Computed values

Within r2SCAN on HSE06 geometries, the N_O–N_O center in C-type Y2O3 (charge +1, spin 1/2, about C2 symmetry, nucleus: Y with 5 O at 2.23 to 2.30 Å and 1 N at 2.46 Å, 2.46 Å from the atom with the most spin, mean of 4 alike) (remark: the isotropic part lacks core polarization) is found to have an isotropic ⁸⁹Y hyperfine coupling a of -23.7 MHz and an axial ⁸⁹Y hyperfine coupling b (A∥ = a + 2b) of -2.77 MHz.